Relaxed structures from a DFT study of C on Ga's site at the Ga core of the Frank partial of vacancy type in GaAs (F-43m)

They can include metastable forms and reference structures, such as a clean host or a free molecule. Learned potentials proposed many of the starting structures, and made any amorphous part.

The defect in the dipole's cell (As308CGa307, net moment 1 μB), relaxed in r2SCAN:
616
Lattice="21.3215 -21.2769 -1.8854 20.0624 21.2769 1.9412 0 0 16.0337" pbc="T T T"
As 23.992 -11.847 0.049
Ga 26.316 -10.995 0.027
As 26.352 -8.511 0.031
Ga 28.634 -7.542 0.005
As 33.075 -7.485 0.03
Ga 7.863 -6.644 0.043
Ga 35.27 -6.272 0.05
As 28.779 -5.045 0.021
Ga 24.018 -4.527 0.041
As 7.912 -4.173 0.031
C 30.509 -3.901 0.027
As 35.28 -3.743 0.049
Ga 10.276 -3.619 -0.032
Ga 3.348 -2.959 0.03
As 24.091 -2.099 0.04
Ga 29.628 -2.019 0.027
Ga 26.366 -1.24 0.022
As 3.494 -0.473 0.042
As 37.715 -0.351 0.048
As 19.11 -18.337 0.09
Ga 21.497 -17.572 0.093
As 21.592 -15.105 0.071
Ga 23.951 -14.319 0.059
Ga 16.944 -14.102 0.076
As 17.003 -11.636 0.069
Ga 19.349 -10.946 0.064
Ga 12.429 -10.406 0.076
As 19.384 -8.496 0.062
As 12.446 -7.951 0.088
Ga 21.707 -7.75 0.052
Ga 14.814 -7.39 0.058
As 21.721 -5.307 0.053
As 14.849 -4.959 0.06
Ga 17.196 -4.326 0.066
Ga 37.639 -2.846 0.054
As 17.239 -1.906 0.088
Ga 19.552 -1.171 0.068
Ga 12.701 -0.595 0.095
Ga 14.954 2.12 0.216
As 12.599 1.736 0.873
As 31.676 -4.255 1.726
Ga 9.472 7.562 1.786
As 7.358 6.182 1.938
As 14.088 7.66 1.924
As 9.532 10.02 1.874
As 16.305 11.027 1.949
Ga 11.69 11.31 1.911
Ga 27.457 -14.289 2.033
As 27.47 -11.785 2.039
Ga 29.681 -10.639 2.012
As 22.859 -8.575 2.049
As 29.756 -8.176 2.042
Ga 25.17 -7.747 2.033
Ga 31.839 -6.775 1.98
As 25.21 -5.296 2.013
Ga 27.478 -4.351 2.018
As 4.499 -3.839 2.033
Ga 6.89 -3.17 2.034
Ga 33.974 -2.901 1.962
As 27.782 -1.936 1.987
Ga 22.981 -1.244 2.044
As 7.17 -0.655 2.023
As 34.073 -0.293 2.033
Ga 4.811 0.315 2.021
Ga 38.954 0.459 2.05
Ga 31.877 0.973 1.993
As 22.994 1.181 2.044
Ga 25.31 1.942 2.033
As 4.967 2.818 2.01
As 32.153 3.459 2.012
Ga 7.375 3.604 2.017
Ga 34.536 4.026 2.021
As 25.309 4.35 2.023
As 18.536 4.525 2.044
Ga 27.662 4.896 2.008
Ga 20.826 5.302 2.027
As 34.65 6.514 2.012
As 27.729 7.337 1.999
As 20.844 7.742 1.993
Ga 30.102 7.858 2.007
Ga 23.16 8.474 1.996
Ga 16.335 8.584 1.963
As 30.123 10.316 1.998
As 23.186 10.919 1.982
Ga 25.527 11.596 1.988
Ga 18.611 11.864 1.964
As 25.56 14.046 1.977
As 18.632 14.321 1.954
Ga 20.973 15.102 1.966
As 21.036 17.563 1.958
As 22.679 -18.406 2.101
Ga 17.937 -17.488 2.092
As 25.117 -15.145 2.066
As 18.066 -15.009 2.079
Ga 20.427 -14.271 2.076
As 20.487 -11.807 2.066
As 13.548 -11.337 2.07
Ga 22.824 -11.034 2.053
Ga 15.9 -10.716 2.073
As 15.925 -8.265 2.073
As 8.957 -7.57 2.054
Ga 18.273 -7.62 2.066
Ga 11.307 -6.966 2.063
As 18.302 -5.183 2.07
As 11.323 -4.482 2.069
Ga 20.617 -4.451 2.059
Ga 13.733 -4.115 2.066
As 20.68 -2.015 2.061
As 13.704 -1.72 2.076
Ga 16.081 -1.073 2.082
As 16.255 1.319 2.092
Ga 18.524 2.095 2.062
Ga 13.993 5.265 2.127
As 11.57 4.744 2.536
As 12.745 1.498 3.388
As 10.848 6.882 3.664
Ga 30.521 -3.849 3.929
Ga 12.895 8.278 3.911
As 12.891 10.711 3.927
As 15.142 14.25 3.944
As 17.492 17.597 3.947
As 19.968 20.876 3.948
Ga 26.274 -11.036 4.046
As 26.281 -8.576 4.045
As 12.449 -7.938 4.044
Ga 28.509 -7.58 4.034
As 33.039 -7.41 4.003
Ga 35.251 -6.247 4.042
As 28.498 -5.186 4.041
Ga 24.048 -4.533 4.032
As 35.197 -3.725 3.997
Ga 3.347 -2.963 4.03
Ga 37.591 -2.847 4.036
Ga 29.533 -1.664 3.991
Ga 26.366 -1.268 4.032
As 3.499 -0.478 4
As 37.708 -0.352 4.048
Ga 1.161 0.396 3.995
As 30.558 0.511 4.029
Ga 35.364 0.515 4.039
As 26.407 1.123 4.042
Ga 21.865 2.018 4.049
Ga 15.041 2.115 4.029
As 8.553 2.612 4.046
As 35.617 3.047 4.029
Ga 3.748 3.652 3.995
As 28.737 4.109 4.047
As 21.917 4.452 4.037
Ga 31.124 4.469 4.032
Ga 24.227 5.185 4.041
Ga 17.431 5.348 4.047
As 31.212 6.93 4.015
Ga 33.574 7.479 4.018
As 24.273 7.616 4.001
As 17.437 7.782 3.988
Ga 26.615 8.261 3.983
Ga 19.735 8.585 3.999
As 26.642 10.698 3.985
As 19.746 11.034 3.976
Ga 29.015 11.246 3.999
Ga 15.13 11.772 3.952
Ga 22.074 11.793 3.984
As 22.116 14.25 3.973
Ga 24.471 14.963 3.984
Ga 17.461 15.128 3.954
Ga 19.864 18.399 3.958
As 19.105 -18.344 4.099
Ga 21.492 -17.583 4.105
As 21.581 -15.118 4.084
Ga 23.936 -14.34 4.074
Ga 16.947 -14.103 4.081
As 23.962 -11.874 4.062
As 17.006 -11.638 4.073
Ga 19.352 -10.945 4.07
Ga 12.437 -10.393 4.059
As 19.39 -8.495 4.066
Ga 21.714 -7.75 4.055
Ga 14.815 -7.37 4.084
Ga 7.856 -6.641 4.059
As 21.741 -5.307 4.05
As 14.842 -4.933 4.093
Ga 17.193 -4.322 4.076
As 7.896 -4.167 4.064
As 24.084 -2.104 4.05
As 17.244 -1.903 4.068
Ga 19.558 -1.164 4.058
Ga 12.706 -0.788 4.135
Ga 8.244 0.109 4.148
As 19.564 1.266 4.092
As 15.168 4.509 4.089
Ga 10.266 -3.645 4.177
Ga 11.028 3.091 4.252
As 10.349 -1.225 4.816
Ga 28.619 1.816 4.794
Ga 9.557 7.33 5.787
As 9.599 9.883 5.83
As 7.346 6.149 5.9
As 13.991 7.531 5.944
Ga 11.668 11.35 5.905
Ga 27.492 -14.31 6.047
As 27.488 -11.802 6.035
Ga 29.715 -10.664 5.955
As 29.776 -8.185 6.003
Ga 31.879 -6.754 6.026
As 31.865 -4.246 5.978
As 4.46 -3.855 6.044
Ga 34.047 -2.946 6.041
As 27.767 -1.945 6.037
As 34.13 -0.334 6.046
Ga 4.662 0.337 6.03
Ga 31.944 0.881 6.033
Ga 25.234 1.9 6.034
As 4.95 2.82 5.999
As 32.158 3.417 6.029
Ga 7.374 3.6 6.017
Ga 34.529 4.025 6.033
As 25.346 4.332 6.028
Ga 27.674 5.055 6.028
Ga 20.811 5.291 6.043
As 34.653 6.512 6.024
As 27.712 7.452 6.013
As 20.857 7.734 6
Ga 30.108 7.879 6.013
Ga 16.248 8.52 5.982
Ga 23.171 8.475 6.005
As 30.133 10.333 6.006
As 23.187 10.918 5.991
As 16.278 10.984 5.964
Ga 25.533 11.575 5.997
Ga 18.588 11.844 5.976
As 25.559 14.031 5.991
As 18.619 14.307 5.964
Ga 20.963 15.093 5.973
As 21.033 17.556 5.963
As 22.688 -18.407 6.113
Ga 17.935 -17.489 6.1
As 25.135 -15.148 6.074
As 18.061 -15.009 6.089
Ga 20.42 -14.274 6.085
As 20.479 -11.81 6.076
As 13.54 -11.314 6.076
Ga 22.813 -11.038 6.067
Ga 15.901 -10.727 6.078
As 22.845 -8.58 6.063
As 15.929 -8.283 6.075
Ga 25.152 -7.753 6.052
As 8.972 -7.577 6.061
Ga 18.274 -7.625 6.072
Ga 11.358 -7.094 6.077
As 25.164 -5.302 6.051
As 18.305 -5.19 6.073
As 11.412 -4.665 6.084
Ga 20.622 -4.458 6.058
Ga 27.422 -4.368 6.052
Ga 13.748 -4.012 6.102
Ga 6.829 -3.171 6.065
As 20.658 -2.024 6.07
As 13.853 -1.567 6.143
Ga 22.968 -1.258 6.059
Ga 16.201 -1.03 6.088
As 6.92 -0.639 6.084
Ga 38.959 0.451 6.057
As 22.949 1.168 6.051
As 16.057 1.374 6.136
Ga 18.391 2.111 6.081
As 18.509 4.538 6.072
Ga 13.897 5.082 6.077
As 12.107 3.439 6.386
As 10.379 -1.188 7.343
Ga 28.625 1.825 7.268
As 10.704 6.871 7.843
Ga 12.819 8.228 7.93
As 12.854 10.697 7.923
As 15.12 14.259 7.942
As 17.465 17.604 7.94
Ga 26.288 -11.037 8.044
As 26.293 -8.579 8.048
Ga 28.54 -7.613 8.023
As 33.051 -7.426 8.046
As 28.527 -5.206 8.038
As 7.912 -4.174 8.048
Ga 30.56 -3.861 8.05
Ga 10.277 -3.62 7.985
Ga 3.336 -2.959 8.046
Ga 29.54 -1.689 8.049
Ga 26.379 -1.223 8.036
Ga 8.33 0.206 7.963
Ga 1.157 0.396 8.034
As 30.549 0.5 8.031
As 26.409 1.155 8.035
As 8.585 2.822 8.045
As 35.618 3.046 8.037
Ga 3.766 3.652 8.004
As 28.74 4.118 8.015
As 21.925 4.449 8.042
Ga 31.127 4.483 8.017
Ga 24.232 5.18 8.018
As 31.213 6.94 8.017
Ga 33.573 7.496 8.023
As 24.272 7.613 8.015
As 17.444 7.784 7.985
Ga 26.613 8.263 8.038
Ga 19.74 8.584 7.994
As 26.64 10.698 8.015
As 19.744 11.033 7.983
Ga 29.011 11.243 8.01
Ga 15.098 11.772 7.952
Ga 22.071 11.789 7.992
As 22.104 14.244 7.982
Ga 24.456 14.95 7.989
Ga 17.445 15.132 7.958
Ga 19.852 18.401 7.958
As 19.991 20.879 7.954
As 19.104 -18.344 8.107
Ga 21.49 -17.58 8.109
As 21.582 -15.116 8.088
Ga 23.939 -14.337 8.076
Ga 16.947 -14.099 8.093
As 23.97 -11.873 8.066
As 17.003 -11.634 8.086
Ga 19.349 -10.946 8.081
Ga 12.431 -10.405 8.094
As 19.383 -8.496 8.078
As 12.448 -7.95 8.106
Ga 21.705 -7.75 8.069
Ga 14.817 -7.39 8.075
Ga 7.863 -6.644 8.06
Ga 35.26 -6.25 8.066
As 21.718 -5.306 8.069
As 14.856 -4.958 8.078
Ga 24.017 -4.537 8.057
Ga 17.205 -4.328 8.083
As 35.253 -3.728 8.064
Ga 37.616 -2.85 8.07
As 24.11 -2.105 8.056
As 17.242 -1.908 8.106
Ga 19.554 -1.173 8.085
Ga 12.7 -0.594 8.111
As 3.492 -0.474 8.058
As 37.711 -0.355 8.063
Ga 35.364 0.515 8.057
As 19.572 1.258 8.054
Ga 21.871 2.014 8.058
As 15.11 4.529 8.121
Ga 17.387 5.353 8.081
Ga 14.955 2.123 8.235
Ga 10.729 4.361 8.162
As 12.599 1.738 8.886
Ga 9.469 7.574 9.802
As 14.078 7.68 9.94
As 9.53 10.034 9.891
Ga 11.673 11.358 9.927
Ga 29.685 -10.622 10.032
As 29.763 -8.158 10.046
Ga 27.423 -4.377 10.036
As 4.496 -3.838 10.047
Ga 6.888 -3.169 10.049
As 7.169 -0.654 10.04
Ga 4.809 0.315 10.037
Ga 31.889 0.999 10.036
As 4.966 2.818 10.026
As 32.161 3.479 10.035
Ga 7.373 3.607 10.033
Ga 34.543 4.033 10.038
As 25.307 4.348 10.044
Ga 27.653 4.91 10.047
Ga 20.828 5.302 10.044
As 7.358 6.185 9.954
As 34.654 6.52 10.029
As 27.729 7.346 10.027
As 20.846 7.742 10.01
Ga 30.105 7.859 10.026
Ga 23.162 8.474 10.015
Ga 16.33 8.595 9.979
As 30.125 10.317 10.016
As 23.187 10.919 10
As 16.293 11.039 9.965
Ga 25.529 11.593 10.01
Ga 18.602 11.871 9.98
As 25.56 14.044 9.996
As 18.619 14.328 9.97
Ga 20.963 15.104 9.982
As 21.018 17.564 9.975
As 22.679 -18.407 10.118
Ga 17.936 -17.49 10.109
As 25.117 -15.147 10.083
As 18.063 -15.011 10.097
Ga 20.424 -14.275 10.094
Ga 27.458 -14.289 10.051
As 20.481 -11.812 10.084
As 27.473 -11.786 10.055
As 13.548 -11.338 10.088
Ga 22.817 -11.041 10.072
Ga 15.9 -10.716 10.091
As 22.846 -8.583 10.07
As 15.927 -8.266 10.092
Ga 25.154 -7.759 10.055
As 8.958 -7.571 10.072
Ga 18.275 -7.62 10.085
Ga 11.308 -6.967 10.08
Ga 31.881 -6.758 10.064
As 25.164 -5.308 10.059
As 18.308 -5.184 10.091
As 11.325 -4.483 10.086
Ga 20.626 -4.453 10.084
As 31.865 -4.253 10.12
Ga 13.735 -4.115 10.082
Ga 34.032 -2.93 10.073
As 20.686 -2.017 10.076
As 27.749 -1.951 10.053
As 13.704 -1.719 10.092
Ga 22.991 -1.248 10.061
Ga 16.08 -1.075 10.098
As 34.073 -0.304 10.052
Ga 38.951 0.453 10.066
As 22.997 1.178 10.064
As 16.257 1.317 10.108
Ga 25.311 1.939 10.061
Ga 18.525 2.094 10.079
As 18.538 4.525 10.061
Ga 13.989 5.281 10.143
As 11.568 4.753 10.555
As 12.744 1.5 11.401
As 10.845 6.892 11.68
Ga 12.884 8.303 11.927
As 12.872 10.743 11.948
Ga 28.51 -7.583 12.036
As 28.496 -5.19 12.05
Ga 3.346 -2.962 12.044
As 3.499 -0.477 12.017
Ga 1.161 0.396 12.012
As 30.573 0.495 12.048
Ga 35.368 0.515 12.043
Ga 15.04 2.117 12.041
As 35.617 3.047 12.047
Ga 3.748 3.652 12.012
As 31.211 6.927 12.035
Ga 33.573 7.477 12.036
As 24.274 7.615 12.02
As 17.435 7.784 12
Ga 26.618 8.253 12.016
Ga 19.733 8.587 12.013
As 26.644 10.693 12.009
As 19.743 11.036 11.989
Ga 29.016 11.244 12.017
Ga 15.119 11.785 11.971
Ga 22.072 11.794 11.999
As 15.126 14.264 11.966
As 22.112 14.252 11.987
Ga 24.468 14.964 11.999
Ga 17.448 15.133 11.976
As 17.463 17.602 11.977
Ga 19.845 18.398 11.98
As 19.966 20.875 11.965
As 19.108 -18.342 12.117
Ga 21.494 -17.582 12.122
As 21.581 -15.118 12.101
Ga 23.937 -14.34 12.09
Ga 16.944 -14.106 12.099
As 23.962 -11.874 12.079
As 17.004 -11.641 12.092
Ga 26.274 -11.037 12.059
Ga 19.351 -10.947 12.089
Ga 12.435 -10.396 12.077
As 26.281 -8.578 12.063
As 19.388 -8.497 12.088
As 12.448 -7.941 12.062
Ga 21.713 -7.751 12.079
Ga 14.813 -7.371 12.101
As 33.041 -7.414 12.092
Ga 7.855 -6.64 12.075
Ga 35.252 -6.249 12.085
As 21.741 -5.308 12.088
As 14.841 -4.934 12.11
Ga 24.048 -4.535 12.082
Ga 17.193 -4.324 12.093
As 7.896 -4.166 12.078
As 35.197 -3.727 12.113
Ga 37.591 -2.849 12.103
As 24.084 -2.107 12.073
As 17.244 -1.904 12.082
Ga 29.535 -1.674 12.053
Ga 26.364 -1.269 12.071
Ga 19.557 -1.165 12.071
As 37.71 -0.354 12.07
As 26.414 1.121 12.071
As 19.564 1.265 12.109
Ga 21.866 2.017 12.068
As 8.553 2.614 12.061
As 28.741 4.086 12.071
As 15.167 4.512 12.099
As 21.917 4.451 12.055
Ga 31.125 4.466 12.058
Ga 24.227 5.185 12.063
Ga 17.431 5.35 12.061
Ga 30.521 -3.858 12.165
Ga 10.266 -3.644 12.191
Ga 12.705 -0.786 12.151
Ga 8.244 0.11 12.164
Ga 11.027 3.094 12.265
As 10.349 -1.224 12.831
Ga 28.635 1.789 12.828
Ga 9.557 7.329 13.805
As 9.6 9.881 13.849
As 7.346 6.149 13.918
Ga 29.712 -10.684 13.974
As 29.771 -8.205 14.008
Ga 4.663 0.337 14.047
As 4.95 2.821 14.016
Ga 7.374 3.6 14.034
As 25.346 4.329 14.048
As 34.649 6.506 14.042
As 27.717 7.418 14.041
As 13.99 7.53 13.95
As 20.855 7.734 14.014
Ga 30.105 7.874 14.032
Ga 16.247 8.519 13.995
Ga 23.169 8.475 14.021
As 30.13 10.329 14.024
As 23.187 10.918 14.006
As 16.277 10.983 13.975
Ga 11.669 11.347 13.958
Ga 25.532 11.577 14.014
Ga 18.587 11.844 13.99
As 25.559 14.032 14.006
As 18.618 14.307 13.978
Ga 20.963 15.094 13.988
As 21.032 17.557 13.977
As 22.691 -18.405 14.13
Ga 17.94 -17.485 14.118
As 25.136 -15.146 14.091
As 18.064 -15.005 14.106
Ga 20.424 -14.27 14.103
Ga 27.491 -14.311 14.066
As 20.485 -11.806 14.095
As 27.485 -11.802 14.052
As 13.536 -11.321 14.094
Ga 22.82 -11.032 14.085
Ga 15.897 -10.731 14.095
As 22.857 -8.573 14.084
As 15.926 -8.286 14.093
Ga 25.167 -7.744 14.073
As 8.971 -7.578 14.077
Ga 18.27 -7.626 14.091
Ga 11.356 -7.094 14.093
Ga 31.84 -6.776 14.108
As 25.21 -5.294 14.099
As 18.297 -5.192 14.094
As 11.409 -4.666 14.1
Ga 20.612 -4.459 14.083
Ga 27.475 -4.346 14.07
Ga 13.745 -4.011 14.117
As 4.463 -3.853 14.057
Ga 6.831 -3.17 14.08
Ga 33.992 -2.919 14.15
As 20.652 -2.025 14.085
As 27.794 -1.934 14.098
Ga 22.958 -1.256 14.076
Ga 16.201 -1.03 14.102
As 6.921 -0.639 14.1
As 34.144 -0.326 14.065
Ga 38.961 0.455 14.075
Ga 31.955 0.861 14.064
As 22.951 1.169 14.069
As 16.055 1.374 14.149
Ga 25.238 1.901 14.058
Ga 18.389 2.11 14.096
As 32.155 3.399 14.053
Ga 34.525 4.018 14.051
As 18.507 4.537 14.086
Ga 27.687 5.011 14.066
Ga 13.896 5.08 14.086
Ga 20.809 5.292 14.059
As 13.853 -1.566 14.158
As 31.679 -4.253 14.367
As 12.108 3.435 14.398
Ga 28.67 1.692 15.309
As 10.38 -1.188 15.358
As 10.704 6.86 15.859
Ga 12.828 8.2 15.948
As 12.874 10.662 15.946
Ga 8.331 0.205 15.98
As 30.6 0.278 16.039
Ga 3.768 3.653 16.022
As 28.755 4.023 16.039
Ga 31.124 4.471 16.035
Ga 24.23 5.181 16.035
As 31.207 6.929 16.035
Ga 33.567 7.488 16.04
As 24.271 7.613 16.03
As 17.444 7.781 15.997
Ga 26.613 8.259 16.05
Ga 19.74 8.582 16.008
As 26.639 10.695 16.028
As 19.746 11.03 15.996
Ga 29.009 11.242 16.026
Ga 15.109 11.757 15.973
Ga 22.072 11.789 16.007
As 15.136 14.244 15.965
As 22.106 14.244 15.996
Ga 24.457 14.953 16.004
Ga 17.457 15.126 15.981
As 17.493 17.598 15.972
Ga 19.871 18.402 15.98
As 19.993 20.88 15.972
Ga 1.16 0.398 16.051
Ga 35.37 0.524 16.077
As 26.409 1.138 16.051
As 19.569 1.26 16.07
Ga 21.868 2.016 16.073
As 8.585 2.82 16.061
As 35.623 3.05 16.055
As 15.109 4.525 16.132
As 21.922 4.45 16.058
Ga 17.386 5.35 16.095
Ga 10.73 4.351 16.177
